Simulation summary

| Formula | Space group | Case | Theory | Remark | Net spin on the atom (in its Voronoi cell) [electrons] |
|---|---|---|---|---|---|
| quartz (SiO2) | P3221, no. 154 | Ga dopant on a Si site complexed with a Ga dopant on a Si site, charge -1, spin 1/2, about C1 symmetry, nucleus: Si with 4 O at 1.58 to 1.63 Å, 3.62 Å from the atom with the most spin | HSE06 | - | 0.000 |
| ferroelectric orthorhombic HfO2 | - | Sc dopant on a Hf site complexed with a Ta dopant on a Hf site, charge -1, spin 1/2, about C1 symmetry, nucleus: Ta with 7 O at 1.98 to 2.33 Å, part of the defect and with the most spin | DD-PBE0 on HSE06 geometries | the electron may be partly the host's own | 0.702 |